First-principles data

Cu$_{6}$Zn$_{3}$Sn$_{3}$Se$_{4}$S$_{8}$ (Cm) / r2SCAN / electron density of states mass 0.082 m_e / effective density of conduction states at 300 K 5.8e+17 per cm³ / distance to the next conduction band 0.84 eV / hole mass 0.65 m_e / hole density of states mass 1.1 m_e / effective density of valence states at 300 K 2.9e+19 per cm³
KSrYCl$_{6}$ (P$\bar{3}$1c) / r2SCAN+rVV10 / electron density of states mass 6.9 m_e / effective density of conduction states at 300 K 4.6e+20 per cm³ / distance to the next conduction band 0.00 eV / hole mass 5.1 m_e / hole density of states mass 8.2 m_e / effective density of valence states at 300 K 5.8e+20 per cm³
C$_{4}$H$_{10}$Cl$_{4}$NbS$_{2}$ (P2$_{1}$) / r2SCAN+rVV10 / electron density of states mass 9.8 m_e / effective density of conduction states at 300 K 7.7e+20 per cm³ / distance to the next conduction band of its spin 0.00 eV / distance to the conduction bottom of the other spin 0.39 eV / hole mass 35 m_e / hole density of states mass 14 m_e
MgVAs$_{2}$O$_{7}$ (P2$_{1}$/c) / r2SCAN+U / electron density of states mass 6.0 m_e / effective density of conduction states at 300 K 3.7e+20 per cm³ / distance to the next conduction band of its spin 0.00 eV / distance to the conduction bottom of the other spin 0.65 eV / hole mass 16 m_e / hole density of states mass 7.8 m_e
Ba$_{2}$Zn$_{2}$ClF$_{7}$ (P2$_{1}$/m) / r2SCAN / electron density of states mass 0.55 m_e / effective density of conduction states at 300 K 1e+19 per cm³ / distance to the next conduction band 1.91 eV / hole mass 2.7 m_e / hole density of states mass 11 m_e / effective density of valence states at 300 K 8.6e+20 per cm³
VNICl3 (P-1) / r2SCAN+U+rVV10 / electron density of states mass 22 m_e / effective density of conduction states at 300 K 2.6e+21 per cm³ / distance to the next conduction band 0.00 eV / hole mass 2.8 m_e / hole density of states mass 6.4 m_e / effective density of valence states at 300 K 4.1e+20 per cm³
CsCmW$_{2}$O$_{8}$ (C2/c) / r2SCAN / electron density of states mass 5.9 m_e / effective density of conduction states at 300 K 3.6e+20 per cm³ / distance to the next conduction band of its spin 0.07 eV / hole mass 16 m_e / hole density of states mass 18 m_e / effective density of valence states at 300 K 1.9e+21 per cm³
BaZnSe$_{2}$ (Pnma) / r2SCAN+rVV10 / electron density of states mass 0.69 m_e / effective density of conduction states at 300 K 1.4e+19 per cm³ / distance to the next conduction band 0.10 eV / hole mass 2.3 m_e / hole density of states mass 4.7 m_e / effective density of valence states at 300 K 2.5e+20 per cm³